First-principles data

When RuY3Ba [P63/mmc, no. 194] is calculated with r2SCAN+rVV10+SOC (remark: doubtful: it includes the strain energy of another functional's geometry), the formation energy is -0.17 eV/atom.
When the (010) surface of Ni3Sn2Sb2 [Cm] (8.1 Å film) is calculated with r2SCAN+rVV10, the near-Fermi-level density of states (DOS, window half-width ≈ 0.2 eV) is 0.516 states/eV per atom.
When Ir6Sc2B [Fm-3m, no. 225] is calculated with HSE06, the νH is 0.259, the aggregate compressional wave velocity VP is 5.478 km/s, the transverse elastic wave velocity in the polycrystal is 3.125 km/s and the ΘD (elastic) is 427.7 K.
When the (10-10) surface of MgYPd [P-62m] (12.8 Å film) is calculated with r2SCAN+D3(BJ)-ATM, the surface energy γ is 1.38 J m-2.
We ran HSE06 on a substitutional Mn dopant in hcp Ag (site fraction 1/36) and found that its near-Fermi-level density of states (DOS, window half-width ≈ 0.4 eV) is 0.228 states/eV per atom, its electron spin polarization in an energy window around EF is -0.94 % and its largest local spin magnetic moment μ_spin is 4.653 μB.
We ran PBEsol on ordered Cd0.75Zn0.25S(11-20) surface [R3m, no. 160] (8.1 Å thick film) and found that its EA is 4.23 eV.
When Mg4Hf4Sb3As [Amm2] is calculated with r2SCAN, the formation energy is -0.51 eV/atom.
When MoTa(100) surface [P4/nmm, no. 129] (6.4 Å thick film) is calculated with vdW-DF3-opt1 (remark: doubtful: it includes the strain energy of another functional's geometry), the surface energy γ is 3.62 J m-2.